At the GLLB-SC level, the strontium scandium telluride SrSc2Te4 in P2/m, #10 shows a calculated energy gap of 1.15 eV.

According to DD-RSH-CAM, orthorhombic SiS2 in Ibam has a calculated energy gap of 5.02 eV.

At the DFT-PBEsol level, MgTi2O5 in Cmcm shows a calculated energy gap of 2.73 eV. In the lab, MgTi2O5 (Cmcm) shows a band gap of 3.6 eV (298 K).

According to DFT-HSE06, ordered Sc0.4In0.4Al0.2N in R3m, #160 (at a pressure of 4 GPa) has a calculated energy gap of 2.98 eV.

According to DFT-r2SCAN, Ge6STe5 in P-3m1, #164 (remark: doubtful: the gap is so narrow that the bands may be crossed or inverted) has a calculated energy gap of 0.13 eV.

At the DD-RSH-CAM level, the yttrium lithium oxide YLiO2 in R-3m, #166 shows a calculated energy gap of 6.49 eV.

At the AM05 level, ZrGeO4 (zirconium germanate) in I41/a, #88 shows a calculated energy gap of 3.92 eV.

According to DFT-PBEsol, InSeS in P21/c, #14 has a calculated energy gap of 1.17 eV.

At the DFT-r2SCAN level, zinc-blende beryllium selenide in F-43m, #216 (shear strain of +1.12% between the [001] and [110] directions) shows a calculated energy gap of 3.08 eV. Experiment gives unstrained BeSe (adamantine, F-43m) a band gap of 4.3 eV (300 K).

According to DFT-HSE06, Mg3ZnO4 in Pmmm has a calculated energy gap of 4.86 eV.

According to HISS, orthorhombic zinc silicon nitride ((001)-plane biaxial strain: +1%, cell clamped out of plane) has a calculated energy gap of 5.58 eV.

According to DFT-PBEsol, B2 TiCo ((110)-plane biaxial strain: +3%, cell clamped out of plane) has a calculated energy gap of 0.00 eV. Measurements on unstrained TiCo (Pm-3m) find a band gap of 0 eV (a metal, no gap).

According to B1WC, the beryllium zinc sulfide BeZnS2 in Pmc21, #26 has a calculated energy gap of 4.32 eV.

According to HSE06+D3, the calcium magnesium vanadium iodide CaMgVI6 in P312, #149 has a calculated energy gap of 3.97 eV.

At the DFT-HSE06 level, the strontium silver sulfide SrAg2S2 in P-3m1, #164 shows a calculated energy gap of 1.83 eV.

At the DFT-HSE06 level, TaZr2SiC4 in P3m1 (at 4.5 GPa) shows a calculated energy gap of 0.00 eV.

At the rSCAN level, the gold aluminum sulfide AuAlS2 in I-42d, #122 shows a calculated energy gap of 1.29 eV.

According to revTPSS, ordered Mg0.25Hg0.25Zn0.5Te in P3m1, #156 has a calculated energy gap of 0.65 eV.

At the DFT-HSE06 level, InCuOS in R-3m, #166 shows a calculated energy gap of 0.00 eV.

At the DFT (LDA) level, P2S in P21/m, #11 shows a calculated energy gap of 0.28 eV.

According to DFT-PBEsol, K2CdSiTe4 in I-42m, #121 (shear strain of +2.4% between the [110] and [001] directions) has a calculated energy gap of 0.94 eV.

At the DFT-HSE06 level, Bi2O3 (bismuth oxide) in R-3c, #167 shows a calculated energy gap of 3.26 eV. As measured, Bi2O3 (α) has a band gap of 2.85 eV (indirect).

At the DFT-HSE06 level, HgSbAs in R3m, #160 shows a calculated energy gap of 0.00 eV.

At the DFT-HSE06 level, ordered ZnS0.25Se0.5Te0.25 in R3m, #160 shows a calculated energy gap of 0.00 eV.